Calculated properties

Compound & Symmetry & Functional & Computed Kane energy parameter of the lowest vertical band-to-band transition [eV] \\
\hline
Br$_{3}$NbO & Imm2 & r2SCAN+D4 & 0.32 \\